| Crystal | Symmetry | System | Theory | Remark | Mean electron effective mass [m_e] |
|---|---|---|---|---|---|
| tetragonal Sr₂AgSbO₆ | I4/m | - | DFT (r2SCAN) | doubtful | 1.22 |
| monoclinic ordered LaSe₀.₅S₁.₅ | Pc | - | MS1 | - | 0.43 |
| beta-TeI | C2/m | sheet, 2 layers | DFT (LDA) | - | 0.35 |
| trigonal CdZn₃Se₃Te | P3m1 | - | hybrid DFT (HSE06) | - | 0.12 |
| Rb2PBr5 | I4mm | - | mBEEF | - | 0.65 |
| beta-As2Te3 | R-3m | sheet, 1 layer | rVV10 | - | 0.07 |
| trigonal Sn₃As₂S₆ | P3̄ | - | HISS | doubtful | 0.39 |
| monoclinic ordered W₀.₅Mo₀.₅S₂ | Pc | 2D slab, 2 monolayers | DFT (LDA) | doubtful | 0.46 |